formula  system  method  remark  result
amorphous HfO$_{2}$ film surface with an areal OH density of 6.7/nm²  reaction O-H* + Hf(NO3)4 → O-Hf(NO3)3* + HNO3 at a full inhibitor layer of acetic acid (bound by AcOH + OH* → C2H3O2* + H2O; 6.7 per nm²), less one molecule per cell,, 1.19 nm² cell, gas at 10 Pa  transition-state theory on optB88-vdW//r²SCAN+rVV10  not checked against measurements; a surface atom is drawn up, over an unknown barrier; from a constrained structure, not a true saddle; one patch of a glass that a learned potential made; with estimated vibrations  Arrhenius activation energy E$_{a}$ with the adsorbed state as initial state, T = 250 °C 1.10 eV; log10 of the first-order rate constant for reaction of the adsorbed species, in s⁻¹, at 250 °C 2.6; log k$_{b}$ (base 10, backward reaction, s⁻¹) at 250 °C 8.7; log10 of the reactive uptake coefficient at 250 °C -3.2
Ru (0001), bare  reaction Ru(EtCp)2 → C14H17Ru* + H* (by C-H scission; Ru(EtCp)2 = bis(ethylcyclopentadienyl)ruthenium) at a full inhibitor layer of 1-hexene (bound by BuCHCH2 → C6H11* + ½ H2; 4.4 per nm²), less one molecule per cell,, 1.57 nm² cell  r²SCAN+rVV10  not checked against measurements; an unconfirmed saddle  transition-state energy relative to the separated reactants -0.21 eV; reaction barrier from the adsorbed state 0.79 eV; ΔE‡ shift of the TS level by the inhibitor (inhibited − uninhibited, best site on each) 2.08 eV
bare W(110)  reaction C2F3O* + H2O → C2HF3O + OH* at a full inhibitor layer of CF3COOH (bound by CF3COOH → C2OF3* + O* + ½ H2; 3.4 per nm²), 1.48 nm² cell  r²SCAN+rVV10  -  partial charge of the reacting C atom at the transition state from Bader analysis -0.23 e; partial charge of the reacting H atom at the transition state from Bader analysis 0.49 e
bare TiN(100)  reaction [C4H7O2]* + Ru(tmm)(CO)3 → [C4H7O2]Ru(tmm)(CO)2* + CO (Ru(tmm)(CO)3 = tricarbonyl(trimethylenemethane)ruthenium) at a full inhibitor layer of butanoic acid (bound by nPrCOOH → C4H7O2* + ½ H2; 5.6 per nm²), less one molecule per cell,, 1.78 nm² cell, gas at 10 Pa  transition-state theory on r²SCAN+rVV10  not checked against measurements; from a constrained structure, not a true saddle; its electronic state is in doubt; with estimated vibrations  log10 of the pre-exponential factor for the reaction from the adsorbed state in s⁻¹ at 250 °C 11.3; log10 of the first-order rate constant for reaction of the adsorbed species, in s⁻¹, at 250 °C -30.9